At the r2SCAN+rVV10 level, initially bare Au(111), after adsorbing 13.7 O per nm² (0.87 nm² cell) (remark: a rebuilt layer, which a real surface needn't reach; from a provisional projection) shows an initial mean ICOHP of intact Au–Au backbonds, surface Au later bonded to 2 added O of -0.68 eV and an average back-bond ICOHP to Au after surface modification (unbroken bonds, surface Au with 2 added O) of -0.53 eV.